Calculated properties

amorphous Ga-Zn-O with Ga:Zn = 1:5, Zn atom (with a share of the trapped electrons; neighbours O at 1.90 and 1.94 Å; nearest metal Ga at 2.42 Å; 1.59 Å from the defect) at an O vacancy (charge 0; the missing O was bonded to 1 Ga and 3 Zn; nearest metals Zn at 1.6 Å, Ga at 1.6 Å, Zn at 2.4 Å, Zn at 2.4 Å and Ga at 3.2 Å)
functional: r²SCAN ΔSCF
remark: not checked against measurements; a learned potential made the glass
core-level Zn 2p binding-energy shift (relative to its element's mean in the defect-free film): 0.41 eV